Calculated properties

Task: estimate the r²SCAN+rVV10 result for the reaction O-H* + AlMe3 → O-AlMe2* + CH4 (first ligand exchange) on hydroxylated wurtzite ZnO(10-10), with 3.0 terminal OH, 3.0 bridging OH and 3.0 H2O per nm² (1.34 nm² cell).
Answer: net Bader charge of the reacting H atom at the saddle point 0.42 e, net Bader charge of the reacting Al atom at the saddle point 2.44 e and net Bader charge of the reacting C atom at the saddle point -0.62 e

Q: What does r²SCAN+rVV10 give for the reaction NH2(g) + H* → NH3(g) (abstraction by a radical) at a surface N atom on H-covered AlN(000-1) (H on three of every four top atoms, 1.00 nm² cell) (remark: charges from the smooth valence density)?
A: The q_Bader(reacting H) at the TS is 0.42 e.